Relaxed structures from a DFT study of Mg on Ga's site at the Ga core of the 90° Shockley partial in GaSb (F-43m)

They can include metastable forms and reference structures, such as a clean host or a free molecule. Learned potentials proposed many of the starting structures, and made any amorphous part.

The defect in the dipole's cell (Ga287MgSb288, net moment 1 μB), relaxed in r2SCAN:
576
Lattice="21.2393 -21.3152 0.0118 23.7565 21.3152 -0.032 0 0 17.3492" pbc="T T T"
Sb 22.116 -18.208 0.012
Ga 24.592 -17.306 0.01
Sb 24.483 -14.65 0.007
Sb 16.974 -14.64 0.012
Ga 19.484 -13.75 0.014
Ga 26.947 -13.711 0.001
Sb 11.886 -11.086 0.024
Sb 19.446 -11.089 0.011
Sb 26.917 -11.071 -0.001
Ga 21.954 -10.205 0.007
Sb 29.428 -7.564 -0.005
Sb 21.988 -7.545 0.008
Ga 24.494 -6.654 0.003
Ga 31.919 -6.704 0.016
Ga 9.293 -6.574 0.023
Ga 16.988 -6.646 0.003
Sb 31.968 -4.053 0.016
Sb 17.114 -3.985 -0.003
Sb 24.617 -3.993 0.002
Sb 9.164 -3.919 0.037
Ga 4.141 -3.102 0.019
Ga 19.658 -3.115 0.001
Ga 27.125 -3.096 -0.006
Sb 20.007 -0.465 0
Ga 1.227 0.45 0.032
Sb 22.852 3.102 -0.004
Sb 38.348 3.063 0.006
Sb 15.508 3.199 -0.005
Ga 17.984 4.039 -0.003
Ga 25.375 4.01 -0.004
Ga 40.846 4.017 -0.01
Sb 33.099 6.611 0.025
Sb 18.061 6.675 0.003
Sb 25.497 6.667 -0.002
Ga 28.019 7.548 0.003
Ga 35.629 7.534 -0.004
Ga 20.545 7.558 -0.003
Sb 13.123 10.177 -0.017
Sb 20.572 10.206 0.002
Sb 28.061 10.211 0
Ga 15.608 11.04 0.025
Ga 23.058 11.106 -0.007
Ga 30.577 11.101 0.015
Sb 23.022 13.763 -0.009
Sb 30.558 13.769 -0.001
Ga 18.054 14.57 -0.015
Ga 25.515 14.657 -0.01
Sb 25.401 17.316 -0.017
Ga 20.4 18.181 -0.016
Sb 3.768 -0.443 0.092
Ga 8.551 0.511 0.063
Ga 33.073 3.917 0.07
Sb 15.583 13.677 0.067
Ga 34.467 -3.262 0.188
Ga 14.922 0.628 0.315
Sb 34.985 -0.682 0.696
Ga 12.606 0.645 1.309
Sb 37.623 -0.658 1.92
Sb 11.867 3.149 2.025
Sb 30.626 -11.099 2.144
Ga 13.217 -6.57 2.142
Sb 13.333 -3.917 2.086
Sb 31.104 -0.497 2.121
Sb 23.728 -0.443 2.149
Ga 26.278 0.462 2.092
Ga 42.511 0.47 2.139
Ga 7.015 4.077 2.129
Ga 14.287 4.127 2.128
Ga 9.414 7.588 2.096
Sb 18.385 -18.195 2.179
Ga 20.875 -17.294 2.182
Sb 20.75 -14.642 2.178
Sb 28.179 -14.605 2.156
Ga 15.659 -13.794 2.181
Ga 23.243 -13.755 2.174
Sb 15.654 -11.108 2.174
Sb 23.201 -11.1 2.171
Ga 33.126 -10.291 2.159
Ga 18.178 -10.209 2.183
Ga 25.688 -10.199 2.172
Ga 10.627 -10.141 2.195
Sb 33.115 -7.664 2.165
Sb 18.219 -7.537 2.188
Sb 25.717 -7.548 2.17
Sb 10.65 -7.444 2.177
Ga 20.745 -6.658 2.179
Ga 28.21 -6.673 2.161
Sb 5.423 -3.964 2.212
Sb 20.876 -3.995 2.184
Sb 28.307 -4.016 2.163
Ga 38.004 -3.273 2.168
Ga 30.8 -3.155 2.187
Ga 15.898 -3.089 2.189
Ga 23.398 -3.093 2.168
Ga 7.927 -3.031 2.222
Sb 16.395 -0.453 2.237
Ga 18.883 0.438 2.196
Ga 5.075 0.459 2.249
Sb 4.586 3.103 2.17
Sb 19.143 3.094 2.169
Sb 26.635 3.109 2.152
Ga 36.933 3.864 2.167
Ga 21.639 3.996 2.167
Ga 29.206 3.972 2.161
Sb 29.296 6.647 2.163
Sb 36.884 6.573 2.157
Sb 14.347 6.741 2.164
Sb 21.759 6.652 2.166
Ga 16.842 7.55 2.172
Ga 31.841 7.513 2.207
Ga 24.257 7.56 2.166
Sb 16.851 10.184 2.188
Sb 24.302 10.22 2.166
Sb 31.873 10.209 2.18
Ga 19.328 11.081 2.17
Ga 26.807 11.116 2.166
Sb 19.289 13.729 2.17
Sb 26.786 13.779 2.163
Ga 21.763 14.633 2.161
Ga 29.296 14.685 2.168
Sb 21.647 17.286 2.152
Ga 24.116 18.193 2.15
Sb 23.772 20.852 2.157
Ga 35.589 -6.818 2.275
Sb 34.287 3.012 2.292
Sb 35.561 -4.187 2.375
Sb 7.66 -0.355 2.395
Ga 33.549 0.446 2.611
Sb 12.664 -0.395 3.855
Ga 12.121 -3.008 4.238
Sb 41.224 -0.467 4.244
Ga 29.872 0.449 4.242
Ga 38.651 0.452 4.202
Ga 10.668 4.106 4.219
Sb 16.97 -14.654 4.344
Sb 24.477 -14.655 4.343
Ga 19.482 -13.763 4.344
Ga 26.952 -13.759 4.34
Sb 19.45 -11.103 4.343
Sb 26.904 -11.115 4.336
Ga 29.388 -10.253 4.319
Ga 14.407 -10.182 4.348
Ga 21.957 -10.216 4.34
Sb 21.994 -7.557 4.339
Sb 29.383 -7.621 4.329
Sb 14.435 -7.502 4.333
Ga 31.883 -6.851 4.333
Ga 24.494 -6.654 4.336
Sb 31.884 -4.234 4.329
Sb 24.616 -3.998 4.331
Sb 9.419 -3.778 4.346
Ga 27.118 -3.105 4.327
Sb 27.384 -0.451 4.302
Ga 1.242 0.459 4.329
Sb 15.435 3.091 4.275
Sb 22.866 3.105 4.332
Sb 38.316 3.096 4.32
Sb 8.199 3.228 4.318
Ga 17.92 3.977 4.332
Ga 25.392 4.008 4.323
Ga 40.841 4.003 4.308
Sb 18.032 6.632 4.34
Sb 10.65 6.735 4.252
Sb 25.514 6.672 4.328
Ga 20.521 7.528 4.333
Ga 35.628 7.513 4.337
Ga 13.127 7.589 4.332
Ga 28.037 7.565 4.327
Sb 13.117 10.214 4.339
Sb 20.558 10.18 4.334
Sb 28.089 10.238 4.328
Ga 23.044 11.09 4.335
Ga 30.613 11.15 4.337
Sb 23.009 13.747 4.332
Sb 30.625 13.839 4.329
Ga 18.053 14.592 4.348
Ga 25.5 14.64 4.328
Sb 25.369 17.296 4.327
Ga 20.406 18.197 4.316
Sb 22.122 -18.204 4.35
Ga 24.598 -17.304 4.351
Sb 11.884 -11.103 4.355
Ga 16.974 -6.621 4.364
Ga 9.396 -6.489 4.353
Sb 39.214 -4.075 4.363
Sb 17.1 -3.95 4.391
Ga 4.094 -3.119 4.362
Ga 19.655 -3.092 4.363
Sb 3.748 -0.458 4.351
Sb 19.986 -0.441 4.417
Ga 15.143 0.42 4.382
Ga 22.534 0.454 4.356
Sb 30.434 3.066 4.357
Sb 33.091 6.597 4.407
Ga 15.618 11.026 4.365
Sb 15.603 13.654 4.406
Ga 34.292 -3.289 4.541
Ga 33.054 3.901 4.467
Ga 8.776 0.655 4.667
Sb 33.803 -0.695 5.065
Ga 11.065 0.635 5.674
Sb 31.153 -0.669 6.261
Sb 37.664 -0.505 6.434
Ga 42.488 0.453 6.419
Sb 11.815 3.127 6.363
Ga 9.424 7.574 6.44
Sb 18.357 -18.209 6.513
Ga 20.854 -17.31 6.517
Sb 20.738 -14.655 6.517
Sb 28.183 -14.611 6.519
Ga 15.708 -13.754 6.517
Ga 23.233 -13.768 6.514
Sb 15.685 -11.089 6.508
Sb 23.191 -11.112 6.511
Sb 30.63 -11.104 6.486
Ga 33.117 -10.257 6.519
Ga 10.627 -10.162 6.524
Ga 18.203 -10.205 6.513
Ga 25.678 -10.215 6.502
Sb 25.7 -7.567 6.505
Sb 33.11 -7.63 6.529
Sb 10.637 -7.466 6.523
Sb 18.244 -7.544 6.512
Ga 20.765 -6.661 6.51
Ga 28.193 -6.709 6.499
Ga 13.179 -6.559 6.501
Sb 28.26 -4.066 6.501
Sb 5.431 -3.998 6.511
Sb 20.906 -4.003 6.512
Sb 13.225 -3.866 6.505
Ga 30.748 -3.271 6.478
Ga 37.959 -3.171 6.509
Ga 7.935 -3.053 6.498
Ga 23.423 -3.098 6.508
Sb 23.752 -0.449 6.513
Ga 26.259 0.481 6.493
Sb 4.591 3.115 6.507
Sb 19.122 3.087 6.505
Sb 26.617 3.124 6.503
Ga 14.299 3.994 6.459
Ga 21.632 3.985 6.497
Ga 29.167 4.009 6.496
Ga 37.037 3.991 6.527
Ga 7.039 4.068 6.515
Sb 14.326 6.645 6.482
Sb 21.754 6.646 6.501
Sb 29.28 6.673 6.506
Sb 36.95 6.658 6.504
Ga 16.813 7.518 6.509
Ga 24.257 7.546 6.497
Ga 31.818 7.55 6.542
Sb 16.841 10.16 6.532
Sb 24.3 10.207 6.5
Sb 31.862 10.231 6.516
Ga 19.323 11.053 6.503
Ga 26.806 11.098 6.498
Sb 19.297 13.7 6.501
Sb 26.777 13.761 6.494
Ga 21.761 14.64 6.498
Ga 29.285 14.656 6.492
Sb 21.647 17.299 6.492
Ga 24.118 18.204 6.494
Sb 23.793 20.866 6.463
Ga 35.596 -6.806 6.58
Sb 35.566 -4.175 6.648
Ga 15.823 -3.017 6.559
Sb 7.333 -0.436 6.603
Ga 18.672 0.445 6.578
Ga 4.853 0.452 6.552
Sb 34.517 3.063 6.636
Sb 16.069 -0.354 6.729
Ga 35.237 0.491 6.946
Sb 11.065 -0.414 8.195
Ga 30.138 0.454 8.543
Ga 10.684 4.08 8.55
Sb 14.452 -7.519 8.647
Ga 11.72 -3.007 8.559
Sb 27.554 -0.453 8.594
Sb 41.38 -0.469 8.626
Ga 38.899 0.436 8.555
Sb 30.472 3.096 8.637
Sb 10.644 6.709 8.606
Ga 13.129 7.548 8.646
Sb 22.116 -18.208 8.686
Ga 24.592 -17.309 8.683
Sb 24.485 -14.652 8.681
Sb 16.977 -14.649 8.688
Ga 19.485 -13.756 8.688
Ga 26.949 -13.714 8.672
Sb 11.883 -11.091 8.699
Sb 19.452 -11.096 8.686
Sb 26.918 -11.073 8.672
Ga 14.411 -10.197 8.673
Ga 21.958 -10.209 8.681
Ga 29.41 -10.207 8.652
Sb 29.428 -7.562 8.669
Sb 21.996 -7.55 8.683
Ga 16.991 -6.65 8.678
Ga 24.5 -6.653 8.677
Ga 31.92 -6.704 8.69
Ga 9.312 -6.616 8.696
Sb 31.968 -4.053 8.69
Sb 39.201 -4.104 8.655
Sb 9.214 -3.95 8.699
Sb 17.119 -3.988 8.672
Sb 24.631 -3.993 8.676
Ga 4.152 -3.103 8.695
Ga 19.667 -3.11 8.676
Ga 27.135 -3.095 8.669
Sb 20.009 -0.461 8.674
Ga 1.224 0.449 8.706
Ga 8.593 0.428 8.743
Ga 22.521 0.457 8.657
Sb 8.262 3.109 8.654
Sb 22.853 3.104 8.671
Sb 38.346 3.062 8.681
Sb 15.513 3.225 8.671
Ga 33.072 3.915 8.745
Ga 17.99 4.049 8.673
Ga 25.377 4.012 8.67
Ga 40.845 4.01 8.666
Sb 33.097 6.609 8.7
Sb 18.063 6.682 8.678
Sb 25.499 6.67 8.673
Ga 35.629 7.529 8.671
Ga 20.547 7.562 8.671
Ga 28.021 7.552 8.677
Sb 13.123 10.177 8.656
Sb 20.573 10.209 8.677
Sb 28.064 10.216 8.675
Ga 15.607 11.04 8.699
Ga 23.06 11.107 8.668
Ga 30.583 11.104 8.689
Sb 15.582 13.677 8.741
Sb 23.023 13.764 8.666
Sb 30.559 13.774 8.673
Ga 18.053 14.57 8.66
Ga 25.516 14.657 8.664
Sb 25.409 17.315 8.657
Ga 20.394 18.181 8.66
Sb 3.766 -0.447 8.768
Ga 34.466 -3.262 8.863
Ga 14.944 0.662 9.007
Sb 34.983 -0.682 9.371
Ga 12.654 0.652 10.013
Sb 37.621 -0.658 10.595
Sb 13.236 -3.857 10.67
Sb 11.873 3.149 10.692
Sb 28.183 -14.614 10.821
Ga 23.243 -13.755 10.846
Sb 15.659 -11.118 10.845
Sb 23.203 -11.101 10.846
Sb 30.625 -11.096 10.816
Ga 33.126 -10.29 10.833
Ga 25.69 -10.198 10.843
Sb 33.114 -7.664 10.839
Sb 25.719 -7.548 10.844
Ga 28.213 -6.672 10.836
Ga 13.183 -6.549 10.777
Sb 20.893 -3.999 10.848
Sb 28.31 -4.015 10.839
Ga 38.001 -3.273 10.844
Ga 15.869 -3.053 10.818
Ga 23.411 -3.092 10.837
Sb 31.104 -0.496 10.796
Sb 23.732 -0.442 10.823
Ga 26.281 0.463 10.766
Ga 42.509 0.469 10.814
Sb 4.589 3.102 10.84
Sb 19.147 3.099 10.844
Sb 26.636 3.11 10.826
Ga 36.932 3.863 10.843
Ga 21.642 3.999 10.842
Ga 29.206 3.972 10.835
Ga 7.023 4.064 10.786
Ga 14.286 4.137 10.807
Sb 29.296 6.647 10.838
Sb 36.884 6.572 10.834
Sb 14.348 6.749 10.841
Sb 21.761 6.655 10.841
Ga 9.412 7.591 10.766
Ga 16.844 7.554 10.848
Ga 24.259 7.562 10.841
Sb 24.304 10.222 10.841
Ga 19.328 11.083 10.845
Ga 26.81 11.118 10.841
Sb 19.289 13.73 10.844
Sb 26.79 13.782 10.837
Ga 21.763 14.634 10.835
Ga 29.3 14.686 10.847
Sb 21.646 17.287 10.823
Ga 24.114 18.192 10.82
Sb 23.769 20.851 10.83
Sb 18.385 -18.197 10.854
Ga 20.874 -17.295 10.855
Sb 20.752 -14.644 10.852
Ga 15.66 -13.802 10.854
Ga 10.627 -10.153 10.873
Ga 18.182 -10.215 10.854
Sb 10.639 -7.456 10.864
Sb 18.225 -7.544 10.859
Ga 20.751 -6.662 10.85
Sb 5.458 -3.963 10.875
Ga 30.802 -3.155 10.863
Ga 7.975 -3.025 10.923
Sb 16.407 -0.434 10.916
Ga 18.899 0.442 10.875
Ga 5.075 0.458 10.918
Ga 31.841 7.513 10.882
Sb 16.852 10.187 10.863
Sb 31.871 10.208 10.857
Ga 35.588 -6.818 10.95
Sb 34.286 3.012 10.967
Sb 35.559 -4.187 11.051
Sb 7.663 -0.358 11.078
Ga 33.548 0.446 11.287
Sb 12.652 -0.375 12.552
Ga 12.12 -2.995 12.908
Sb 41.224 -0.467 12.92
Ga 29.872 0.45 12.917
Ga 38.651 0.452 12.877
Ga 10.661 4.115 12.881
Sb 10.648 6.744 12.922
Sb 22.122 -18.203 13.022
Ga 24.596 -17.301 13.019
Sb 16.971 -14.654 13.019
Sb 24.477 -14.653 13.015
Ga 19.482 -13.763 13.018
Ga 26.952 -13.757 13.003
Sb 11.884 -11.098 13.036
Sb 19.45 -11.103 13.018
Sb 26.904 -11.113 13.007
Ga 29.388 -10.253 12.993
Ga 14.404 -10.17 12.999
Ga 21.957 -10.216 13.014
Sb 21.995 -7.557 13.014
Sb 29.384 -7.62 13.004
Sb 14.428 -7.485 12.972
Ga 31.883 -6.851 13.008
Ga 24.494 -6.654 13.01
Ga 16.972 -6.617 13.023
Ga 9.397 -6.483 13.045
Sb 31.885 -4.234 13.007
Sb 39.215 -4.074 13.037
Sb 24.616 -3.998 13.006
Sb 17.1 -3.947 13.014
Ga 4.1 -3.117 13.022
Ga 19.655 -3.092 13.008
Ga 27.118 -3.105 13.003
Sb 3.747 -0.457 13.019
Sb 27.384 -0.45 12.977
Ga 1.242 0.46 12.999
Ga 22.541 0.454 13.031
Sb 15.438 3.095 12.951
Sb 22.868 3.105 13.007
Sb 30.434 3.066 13.032
Sb 38.317 3.096 12.996
Sb 8.189 3.239 12.989
Ga 17.922 3.979 13.007
Ga 25.393 4.008 12.998
Ga 40.842 4.003 12.983
Sb 18.034 6.634 13.015
Sb 25.515 6.673 13.003
Ga 20.522 7.529 13.008
Ga 35.629 7.516 13.014
Ga 13.127 7.592 13.008
Ga 28.038 7.566 13.002
Sb 13.117 10.217 13.014
Sb 20.559 10.182 13.008
Sb 28.09 10.239 13.004
Ga 15.619 11.027 13.04
Ga 23.044 11.091 13.009
Ga 30.613 11.153 13.016
Sb 23.01 13.748 13.005
Sb 30.627 13.842 13.009
Ga 18.054 14.593 13.022
Ga 25.502 14.641 13.002
Sb 25.374 17.297 12.989
Ga 20.407 18.198 12.989
Sb 9.424 -3.773 13.058
Sb 19.996 -0.443 13.091
Ga 15.141 0.423 13.063
Ga 33.055 3.903 13.142
Sb 33.092 6.599 13.083
Sb 15.603 13.655 13.081
Ga 34.293 -3.289 13.218
Ga 8.766 0.669 13.342
Sb 33.803 -0.695 13.741
Ga 11.045 0.684 14.358
Sb 31.152 -0.669 14.936
Sb 11.822 3.164 15.027
Ga 13.203 -6.539 15.147
Sb 13.305 -3.874 15.111
Sb 37.664 -0.505 15.109
Ga 42.49 0.454 15.094
Ga 14.31 4.004 15.135
Ga 9.424 7.575 15.115
Sb 23.797 20.868 15.136
Sb 18.359 -18.207 15.188
Ga 20.856 -17.308 15.191
Sb 20.738 -14.652 15.192
Sb 28.177 -14.594 15.188
Ga 23.234 -13.767 15.188
Ga 15.707 -13.742 15.187
Sb 15.678 -11.074 15.172
Sb 23.19 -11.111 15.187
Sb 30.63 -11.102 15.16
Ga 33.118 -10.256 15.195
Ga 18.199 -10.198 15.184
Ga 25.678 -10.216 15.175
Ga 10.629 -10.142 15.205
Sb 25.699 -7.567 15.18
Sb 33.111 -7.629 15.205
Sb 18.236 -7.536 15.18
Sb 10.649 -7.444 15.212
Ga 20.758 -6.658 15.181
Ga 28.192 -6.71 15.175
Sb 28.257 -4.066 15.178
Sb 5.407 -3.995 15.177
Sb 20.89 -4 15.177
Ga 30.745 -3.271 15.154
Ga 37.962 -3.17 15.185
Ga 7.902 -3.055 15.208
Ga 23.412 -3.099 15.178
Ga 15.853 -3.043 15.186
Sb 23.752 -0.451 15.19
Ga 4.848 0.459 15.22
Ga 26.258 0.48 15.168
Sb 4.583 3.12 15.178
Sb 19.123 3.083 15.179
Sb 26.617 3.124 15.178
Ga 21.632 3.984 15.172
Ga 29.167 4.01 15.171
Ga 37.039 3.993 15.202
Ga 7.023 4.092 15.178
Sb 21.754 6.646 15.176
Sb 14.331 6.652 15.157
Sb 29.282 6.674 15.181
Sb 36.951 6.661 15.179
Ga 16.817 7.522 15.184
Ga 24.257 7.546 15.172
Ga 31.819 7.555 15.218
Sb 16.843 10.163 15.206
Sb 24.299 10.206 15.174
Sb 31.865 10.236 15.194
Ga 19.326 11.055 15.178
Ga 26.805 11.098 15.173
Sb 19.299 13.701 15.175
Sb 26.776 13.76 15.169
Ga 21.763 14.641 15.171
Ga 29.283 14.659 15.171
Sb 21.652 17.3 15.163
Ga 24.124 18.206 15.162
Ga 35.597 -6.806 15.255
Sb 35.568 -4.175 15.324
Sb 7.322 -0.426 15.278
Ga 18.674 0.441 15.25
Sb 34.519 3.064 15.312
Sb 16.079 -0.376 15.394
Ga 35.238 0.491 15.621
Sb 10.961 -0.343 16.847
Ga 38.901 0.436 17.229
Ga 30.137 0.453 17.218
Ga 10.686 4.079 17.226
Ga 14.412 -10.183 17.345
Ga 29.411 -10.209 17.329
Sb 14.449 -7.51 17.319
Sb 39.206 -4.104 17.329
Mg 11.796 -2.982 17.275
Sb 27.552 -0.454 17.269
Sb 41.384 -0.469 17.301
Ga 22.518 0.455 17.333
Sb 30.472 3.096 17.311
Sb 8.236 3.165 17.327
Sb 10.641 6.71 17.281
Ga 13.129 7.547 17.322
